First-principles data

| formula | symmetry | case | functional | remark | result |
|---|---|---|---|---|---|
| tetragonal Ir5Sc4Y | P4/mmm | Sc_Y[0] defect, 40-atom cell, from the pure elements | r2SCAN | - | formation enthalpy -0.5 eV |
| tetragonal CrHfIrTi | I4/mmm | - | PBEsol+DMFT | - | theoretical energy band gap 0.0 eV |
| tetragonal CrKNa2O4 | I-42m | (100) slab, 11.5 Å film | r2SCAN | - | specific surface energy 0.5 J m-2 |
| BaVNiP2 | I-4m2 | (100) surface, 3.9 Å film | HSE06 | - | EA 3.6 eV |
| hexagonal Mo2S8WZr | P-6m2 | As_S defect (site 1 of 4), 1 in 24 | r2SCAN+D3(BJ) | - | unit cell dimension a 3.271 angstrom; lattice constant c 24.56 angstrom; mean distance between the dopant and its 3 nearest neighbours 2.533 angstrom; volume change per atom 0.282 % |
| CsZnI3 | C2/m | (001) surface, 12.3 Å film | HSE06 | - | theoretical energy band gap 4.5 eV |
| Y3In3Se5S | Cm | - | PET-OMat-S (machine-learned potential) | - | E_form -1.3 eV atom⁻¹ |
| MnHgTe2 | R-3m | Ga substituting for Hg, 1 in 7 | SOGGA | doubtful: it includes the strain energy of another functional's geometry | energy of substitution 0.2 eV |